A W atom (in Cl4W; bonded to 4 Cl, and to 4 Pd of the surface) of the adsorbed product of the step WCl5 → WCl4* + Cl* on bare (111)-oriented palladium surface (adsorbed at a surface density of 0.95 × 10¹⁴ per cm²) was studied in r2SCAN ΔSCF on r2SCAN+rVV10 geometries (remark: not checked against measurements; the product may have lower forms; less sure for a transition metal in a compound), where its E_B(W 4f7/2) + Φ(adsorbate-free surface) − E_B(W 4f7/2 of W bonded to 6 F in gas-phase WF6) equals -7.89 eV, its tungsten 4f7/2 chemical shift (initial-state part, relative to tungsten bonded to 6 F in WF6 vapour, after adding the work function of the surface without adsorbates) equals -3.32 eV and its final-state (FS) term of the W 4f7/2 CLS (ref. W bound to 6 F in WF6 gas, adsorbate-free surface WF added) equals -4.57 eV.